Calculated properties

Cu₂FeAl in P4/mmm was studied in r²SCAN, where its Re(ε) at 633 nm equals -14 and its optical dielectric constant (imaginary part, 633 nm) equals 31.
La₄SiAs₂Se in P2/m was studied in r2SCAN+rVV10, where its Re(ε) at 633 nm equals 5.5 and its optical dielectric constant (imaginary part, 633 nm) equals 7.9.
Mg₃PtAg₂ in P4/mmm was studied in r²SCAN, where its Re(ε) at 633 nm equals -15 and its optical dielectric constant (imaginary part, 633 nm) equals 9.9.
Within r²SCAN, La₂Pd₄CuAl₃ in P4̄m2 is found to have a Re(ε) at 633 nm of -7.4 and an optical dielectric constant (imaginary part, 633 nm) of 12.
Within r²SCAN, Mn₂FeGa in Fm3̄m is found to have a Re(ε) at 633 nm of -0.81 and an optical dielectric constant (imaginary part, 633 nm) of 18.
Pd₅Pt₂Zn₄ in C2/m was studied in r²SCAN, where its Re(ε) at 633 nm equals -7.8 and its optical dielectric constant (imaginary part, 633 nm) equals 18.
Within r²SCAN, La₂Au₁₅Sn₂ in R3̄m is found to have a Re(ε) at 633 nm of -6.2 and an optical dielectric constant (imaginary part, 633 nm) of 14.
SrRuIn₄ in Cmcm was studied in r²SCAN, where its Re(ε) at 633 nm equals -6.2 and its optical dielectric constant (imaginary part, 633 nm) equals 19.
YSc₂MgRh₄ in R3̄m was studied in r²SCAN, where its Re(ε) at 633 nm equals -6.0 and its optical dielectric constant (imaginary part, 633 nm) equals 12.
Within r2SCAN+rVV10, CaSnS2F in P4/nmm is found to have a Re(ε) at 633 nm of 2.9 and an optical dielectric constant (imaginary part, 633 nm) of 1.8.
Ba₃Pt₂Ag₂Zn₄ in P3̄m1 was studied in r²SCAN, where its Re(ε) at 633 nm equals -4.8 and its optical dielectric constant (imaginary part, 633 nm) equals 16.
Mg₆Ag₂Al in Immm was studied in r²SCAN, where its Re(ε) at 633 nm equals -29 and its optical dielectric constant (imaginary part, 633 nm) equals 17.
Within r²SCAN, Y₅AgS₄ in C2/m is found to have a Re(ε) at 633 nm of -6.9 and an optical dielectric constant (imaginary part, 633 nm) of 10.
HfFePdAl in F4̄3m was studied in r²SCAN, where its Re(ε) at 633 nm equals 3.8 and its optical dielectric constant (imaginary part, 633 nm) equals 14.
Sc₃Ir₄Al₈ in Fm3̄m was studied in r²SCAN, where its Re(ε) at 633 nm equals 4.9 and its optical dielectric constant (imaginary part, 633 nm) equals 13.
Within r²SCAN, Gd₂Ir₂Be in Immm is found to have a Re(ε) at 633 nm of 3.8 and an optical dielectric constant (imaginary part, 633 nm) of 13.
Within r²SCAN, MgTi₂Ga₂ in P4/mbm is found to have a Re(ε) at 633 nm of -0.36 and an optical dielectric constant (imaginary part, 633 nm) of 17.
La4Br5Cl in C2/m was studied in r2SCAN+rVV10, where its Re(ε) at 633 nm equals -0.98 and its optical dielectric constant (imaginary part, 633 nm) equals 6.3.
Within r²SCAN, Hf3Zn11 in Immm is found to have a Re(ε) at 633 nm of 0.36 and an optical dielectric constant (imaginary part, 633 nm) of 19.
Within r2SCAN+rVV10, TlSb in C2/m is found to have a Re(ε) at 633 nm of 14 and an optical dielectric constant (imaginary part, 633 nm) of 30.
Within r²SCAN, YTiFe₄ in F4̄3m is found to have a Re(ε) at 633 nm of -9.3 and an optical dielectric constant (imaginary part, 633 nm) of 29.
CaAu4ZnGa2 in R-3m was studied in r²SCAN, where its Re(ε) at 633 nm equals -12 and its optical dielectric constant (imaginary part, 633 nm) equals 18.
Within r²SCAN, Ti4GaSiN2 in P-6m2 is found to have a Re(ε) at 633 nm of 2.7 and an optical dielectric constant (imaginary part, 633 nm) of 19.
La₂Mg₃Sn₄ in Cmce was studied in r²SCAN, where its Re(ε) at 633 nm equals -1.5 and its optical dielectric constant (imaginary part, 633 nm) equals 21.